Relaxed structures from a DFT study of P on In's site next to P on In's site in InP (F-43m)

They can include metastable forms, forms that only their symmetry keeps from distorting, and reference structures, such as a clean host or a free molecule. Many lattices were held, and may come from another functional. Learned potentials proposed many of the starting structures, and made any amorphous part.

A supercell with the defect (106 In and 110 P atoms), relaxed in r2SCAN:
216
Lattice="0 0 17.7201 0 17.7203 0 -17.7203 0 0" pbc="T T T"
In -5.921 0.01 0.022
In -0.009 0.03 0.027
In -8.87 2.961 -0.001
In -2.964 2.964 0.009
In -0.006 11.827 0.015
In -8.871 14.763 0.008
In -2.991 14.792 0.051
P -10.314 7.378 1.445
P -16.236 1.499 1.491
P -10.336 1.47 1.477
P -4.426 1.474 1.495
P -13.284 4.427 1.461
P -7.381 4.427 1.476
P -1.463 4.445 1.457
P -16.238 7.379 1.452
P -4.426 7.395 1.458
P -13.272 10.339 1.452
P -7.369 10.329 1.469
P -1.483 10.336 1.47
P -16.239 13.305 1.472
P -10.342 13.272 1.472
P -4.449 13.281 1.504
P -13.284 16.235 1.476
P -7.386 16.232 1.492
P -1.48 16.26 1.498
In -11.811 2.954 2.949
In -14.766 5.901 2.936
In -2.967 5.896 2.93
In -17.7 8.867 2.924
In -11.776 8.865 2.919
In -14.745 11.822 2.921
In -2.955 0 2.992
In -5.91 2.95 2.964
In -0.005 2.965 2.972
In -8.852 5.907 2.954
In -5.877 8.867 2.97
In -8.831 11.814 2.961
In -2.95 11.805 2.961
In -17.715 14.773 2.959
In -11.804 14.761 2.958
In -5.911 14.763 2.987
In -14.762 17.718 2.955
In -8.86 17.716 2.963
P -13.282 1.474 4.432
P -7.374 1.46 4.444
P -16.243 4.449 4.446
P -10.326 4.419 4.43
P -4.424 4.424 4.432
P -13.239 7.361 4.374
P -7.361 7.378 4.429
P -1.472 7.377 4.381
P -16.219 10.341 4.378
P -10.319 10.336 4.425
P -13.287 13.288 4.428
P -1.473 13.288 4.423
P -16.241 16.246 4.437
P -10.322 16.228 4.445
P -1.469 1.47 4.467
P -4.369 10.312 4.483
P -7.341 13.259 4.484
P -4.413 16.217 4.472
In -14.71 8.86 5.828
In -14.77 2.946 5.906
In -8.852 2.943 5.914
In -2.953 2.958 5.933
In -11.804 5.901 5.904
In -5.885 5.907 5.923
In -0.067 5.894 5.897
In -2.896 8.789 5.949
In -8.837 8.86 5.901
In -17.702 11.8 5.879
In -11.808 11.809 5.904
In -8.846 14.747 5.93
In -2.932 14.73 5.948
In -14.771 14.758 5.91
In -11.808 17.711 5.911
In -5.901 17.704 5.931
In -0.004 17.684 5.947
In -5.821 11.799 5.979
P -16.27 7.424 7.327
P -16.248 1.472 7.39
P -10.332 1.467 7.394
P -4.419 1.458 7.403
P -7.37 4.42 7.385
P -1.509 4.45 7.421
P -13.323 4.456 7.382
P -10.312 7.373 7.373
P -4.402 7.353 7.419
P -1.236 10.156 7.437
P -13.29 10.335 7.37
P -7.368 10.335 7.397
P -16.232 13.265 7.381
P -10.347 13.284 7.398
P -13.295 16.237 7.385
P -7.341 16.194 7.416
P -4.241 13.167 7.508
P -1.449 16.171 7.46
P -16.864 9.463 7.931
In -11.808 8.857 8.821
In -14.762 0.001 8.86
In -11.826 2.965 8.854
In -5.893 2.952 8.872
In 0 2.968 8.856
In -14.821 5.916 8.889
In -8.84 5.903 8.864
In -5.876 8.86 8.861
In -14.876 11.689 8.898
In -8.862 11.805 8.867
In -17.66 14.684 8.938
In -11.86 14.734 8.874
In -5.829 14.695 8.871
In -8.855 17.686 8.868
In -2.936 17.7 8.879
In -2.876 5.987 8.994
In -2.706 11.646 9.028
P -16.639 10.133 10.011
P -1.266 7.567 10.139
P -13.299 1.485 10.339
P -7.377 1.455 10.338
P -1.482 1.489 10.337
P -10.336 4.431 10.331
P -4.427 4.44 10.344
P -13.299 7.392 10.3
P -7.367 7.391 10.339
P -10.354 10.332 10.33
P -13.372 13.24 10.326
P -7.37 13.274 10.338
P -10.361 16.217 10.336
P -16.29 4.448 10.365
P -4.393 10.307 10.379
P -4.384 16.196 10.36
P -16.251 16.26 10.356
P -1.271 13.146 10.644
In -14.955 8.864 11.582
In -0.132 5.98 11.744
In -2.775 8.825 11.713
In -0.014 0.025 11.822
In -8.857 2.947 11.81
In -14.786 2.972 11.801
In -2.968 2.957 11.822
In -11.831 5.913 11.793
In -5.865 5.945 11.826
In -8.866 8.86 11.799
In -11.859 11.797 11.797
In -5.893 11.8 11.815
In -14.849 14.706 11.808
In -8.868 14.745 11.805
In -11.849 17.694 11.809
In -5.899 17.69 11.813
In -2.924 14.744 11.892
P -17.655 11.883 11.973
P -16.281 7.396 13.221
P -13.439 10.308 13.157
P -1.351 10.595 13.176
P -16.245 1.488 13.291
P -10.36 1.468 13.277
P -4.459 1.483 13.291
P -13.304 4.443 13.276
P -1.488 4.433 13.286
P -7.383 4.457 13.278
P -10.365 7.4 13.27
P -4.347 7.453 13.266
P -7.385 10.332 13.28
P -16.496 13.282 13.294
P -10.363 13.27 13.269
P -4.465 13.306 13.313
P -13.346 16.194 13.278
P -7.407 16.239 13.286
P -1.5 16.299 13.32
In -11.824 2.966 14.75
In -14.798 5.941 14.718
In -8.877 5.926 14.748
In -17.685 8.943 14.68
In -11.9 8.888 14.685
In -5.883 8.867 14.743
In -14.844 11.796 14.694
In -8.869 11.811 14.745
In -14.769 0.008 14.755
In -8.877 0.006 14.763
In -2.994 0.037 14.794
In -5.927 2.969 14.768
In -0.007 2.967 14.759
In -2.955 5.914 14.76
In -2.942 11.879 14.77
In -11.822 14.76 14.752
In -5.941 14.786 14.79
In -0.079 14.854 14.857
P -13.29 1.479 16.232
P -7.394 1.478 16.246
P -16.241 4.446 16.22
P -10.34 4.435 16.229
P -4.436 4.441 16.244
P -13.304 7.389 16.212
P -7.378 7.396 16.216
P -1.457 7.446 16.17
P -10.375 10.329 16.188
P -4.407 10.353 16.216
P -13.341 13.275 16.179
P -7.403 13.281 16.246
P -10.348 16.235 16.238
P -1.482 1.493 16.252
P -16.253 10.352 16.252
P -1.506 13.323 16.303
P -16.237 16.281 16.271
P -4.451 16.252 16.263
In -11.819 0 17.716
In -14.77 2.964 17.703
In -11.821 5.917 17.696
In -5.92 5.919 17.715
In -0.005 5.938 17.672
In -14.759 8.863 17.707
In -8.865 8.876 17.683
In -2.944 8.865 17.695
In -11.828 11.82 17.674
In -5.898 11.815 17.709
In -14.762 14.764 17.709
